Calculated properties

| Formula | System | Method | Remark | Initial-state In 1s binding-energy shift (relative to its element's mean in the defect-free film) [eV] | Initial-state In 1s binding-energy shift (relative to the same atom without the defect) [eV] |
|---|---|---|---|---|---|
| indium zinc oxide (amorphous, 5 In per 1 Zn) | In atom (neighbours O at 2.02, 2.08, 2.13, 2.14 and 2.27 Å; nearest metal Zn at 3.02 Å; 1.92 Å from the defect) at an O vacancy (charge +2; the missing O was bonded to 3 In; nearest metals In at 1.9 Å, In at 2.1 Å, In at 3.0 Å, In at 3.6 Å and In at 3.7 Å) | r2SCAN | not checked against measurements; a learned potential made the glass; includes a lasting rearrangement of the glass; without the cell's charged background, about 0.2 eV higher per unit of positive charge; with the core hole its sign may differ | -0.15 | -0.36 |
| amorphous oxide with a metal composition of In:Ga:Zn = 3:2:1 | In atom (neighbours O at 2.05, 2.10, 2.15, 2.17, 2.18 and 2.47 Å; nearest metal Ga at 3.20 Å; 3.32 Å from the defect) at interstitial H (charge +1; as a hydroxyl; nearest metals Ga at 2.4 Å, In at 2.6 Å, Ga at 2.7 Å, Ga at 2.7 Å and In at 3.2 Å) | r2SCAN | not checked against measurements; a learned potential made the glass; without the cell's charged background, about 0.2 eV higher per unit of positive charge; with the core hole its sign may differ | -0.37 | 0.45 |
| In2O3 in the amorphous phase | In atom (bonded to 4 O; 2.94 Å from the defect) at interstitial H (charge +1; as a hydroxyl; nearest metals In at 2.4 Å, In at 2.7 Å, In at 2.8 Å, In at 2.9 Å and In at 3.7 Å) | r2SCAN | not checked against measurements; a learned potential made the glass; without the cell's charged background, about 0.2 eV higher per unit of positive charge; with the core hole its sign may differ | 0.49 | 0.15 |